Calculated properties

formula	space group	method	theoretical band gap [eV]
In2Al8N8SbAs	P-4	TPSS	1.21